First-principles data

Crystal, Theory, Smallest cross-interface atomic separation [Å], Interface dipole barrier [eV]
film of YRh2(110) [Fd-3m] on HgCdTe2(112) [P-4m2] [zincblende (110)], r²SCAN+rVV10, 2.62, -0.34
film of platinum silicide (101) [Pnma] on Ba2NF(0001) [R-3m], r²SCAN+rVV10, 1.74, 2.15